bare Si(100), with buckled dimers (p(2×2)), reaction InMe3 → InMe2* + Me* (dissociative adsorption), 1.18 nm² cell | r2SCAN+rVV10 | zero-point correction to the reaction energy (from the separated reactants to the product): 0.08 eV